reaction RuO(dmpd)* → RuO* + dmpd* on Ru(10-15), dmpd: 2,4-dimethylpentadienyl
functional: rev-vdW-DF2
TS Ru···C distance (bond cleavage): 3.02 Å
imaginary frequency of the transition state (magnitude, rigid slab): 97 cm⁻¹
Q_ads^TS (Bader, net): -1.03 e
change in forward activation energy on including zero-point energy: -0.03 eV